Computed values

Formula, Space group, Theory, Result
La3Y, I4/mmm, r2SCAN, N_5d(E_F) of La in states/(eV·La atom) 1.42; N_4f(E_F) of La in states/(eV·La atom) 0.15; N_4d(E_F) of Y in states/(eV·Y atom) 1.29
La6N2Se3S, C2/m, r2SCAN, wavelength at the reflectance minimum 590 nm; reflectance at the dip minimum 8 %
Ca2Pd4Si3, Cmce, r2SCAN, average Bader charge of Ca 1.38 e; average Bader charge of Pd -0.80 e; average Bader charge of Si 0.16 e
EuHf(PO4)2, C2/m, r2SCAN, energy above the convex hull 11 meV/atom; crystal binding energy relative to isolated atoms 6.21 eV atom⁻¹; ρ_calc 5.21 g/cc; formation energy per atom including spin-orbit coupling -3.042 eV atom⁻¹
Pt6Cu5Sn, Cmmm, r2SCAN, formation energy from the elements -0.26 eV atom⁻¹
C5H13Cl3N2Zn, P21, r²SCAN+rVV10, m_e* (6° from [10−1]) 1.0 m_e; electron effective mass along b 1.2 m_e; m_e* (14° from [101]) 1.3 m_e
WMo2PtN, P4/mmm, r2SCAN, formation energy from the elements -0.23 eV atom⁻¹
ThSiH, Cmcm, r2SCAN, "width of the energy range where the principal components of Re ε differ in sign 0.00 eV; mean ε2 over 800–2500 nm (interband only, no Drude term) 29"
Ba4SrB3N6, Im-3m, r2SCAN, N_5d(E_F) of Ba in states/(eV·Ba atom) 1.56; N_4d(E_F) of Sr in states/(eV·Sr atom) 1.06; N_2p(E_F) of B in states/(eV·B atom) 0.32; N_2p(E_F) of N in states/(eV·N atom) 0.084
Fe2Co2NiIrAl2, P-4m2, r2SCAN, modulus of the Fe atomic spin moment with SO coupling 3.18 μB; modulus of the Co atomic spin moment with SO coupling 1.70 μB; modulus of the Ni atomic spin moment with SO coupling 0.72 μB; modulus of the Ir atomic spin moment with SO coupling 0.49 μB; total m_s (with SOC) 10.50 μB per formula unit
Ti2TaRh, P4/mmm, r2SCAN, Re ε_r at 633 nm wavelength -3.2; imaginary dielectric function ε_2(633 nm) 21
SrCa2Ag3, P4/mmm, r2SCAN, intensity reflection coefficient at 450 nm 53 %; intensity reflection coefficient at 550 nm 59 %; intensity reflection coefficient at 633 nm 51 %; intensity reflection coefficient at 650 nm 50 %
Mg3Zn9Ga2, Immm, r2SCAN, C44 15.4 GPa; C55 14.1 GPa; C66 28.2 GPa
MgTiCu4Al2, P4/mmm, r2SCAN, incompressibility 123 GPa
LiZnVF6, P321, r²SCAN+U, asymptotic Curie temperature 0.42 K
ZrVCo4, F-43m, r²SCAN + spin-orbit coupling, spin-only saturation magnetization μ₀M_s 1.07 T